{"formula": "intermetallic Ti₂VMo₂Tc₂", "sg": "R3̄m, rhombohedral", "xc": "r2SCAN", "volume [A^3/atom]": 15}
{"formula": "hafnium selenide HfSe₅", "sg": "Cmcm, orthorhombic", "xc": "r2SCAN+D4", "volume [A^3/atom]": 26}
{"formula": "gallium vanadium oxide GaVO₃", "sg": "P6₃/mmc, hexagonal", "xc": "r2SCAN+U", "volume [A^3/atom]": 10}
{"formula": "lithium copper tantalum telluride LiCu₂TaTe₄", "sg": "P4̄2m, tetragonal", "xc": "r2SCAN+rVV10", "volume [A^3/atom]": 28}
{"formula": "cesium magnesium arsenide CsMgAs", "sg": "P4/nmm, tetragonal", "xc": "r2SCAN+rVV10", "volume [A^3/atom]": 30}
{"formula": "scandium molybdenum nitride Sc₂MoN₄", "sg": "Pnma, orthorhombic", "xc": "r2SCAN", "volume [A^3/atom]": 13}
{"formula": "zirconium titanium nitride ZrTi₃N₄", "sg": "Pm3̄m, cubic", "xc": "r2SCAN", "volume [A^3/atom]": 10}
{"formula": "Ho2ScOs7B2", "sg": "R3m", "xc": "r2SCAN", "volume [A^3/atom]": 15}
{"formula": "Mn2FeCr5N8", "sg": "P4/mmm", "xc": "r2SCAN", "volume [A^3/atom]": 9}
{"formula": "tantalum molybdenum oxide TaMo₂O₆", "sg": "P4₂/mnm, tetragonal", "xc": "r2SCAN", "volume [A^3/atom]": 12}
{"formula": "Li₁₇MnTiTa₁₇O₃₆", "sg": "Cm, monoclinic", "xc": "r2SCAN", "volume [A^3/atom]": 10}
{"formula": "Li₃MgScZrN₄", "sg": "Cm, monoclinic", "xc": "r2SCAN", "volume [A^3/atom]": 10}
{"formula": "V11S21", "sg": "R-3", "xc": "r2SCAN", "volume [A^3/atom]": 18}
{"formula": "Ni₄AsTe₇", "sg": "P3m1, trigonal", "xc": "r2SCAN", "volume [A^3/atom]": 23}
{"formula": "yttrium indium sulfide YInS₂", "sg": "R3̄m, rhombohedral", "xc": "r2SCAN+rVV10", "volume [A^3/atom]": 25}
{"formula": "intermetallic CrIr₂", "sg": "Immm, orthorhombic", "xc": "r2SCAN", "volume [A^3/atom]": 14}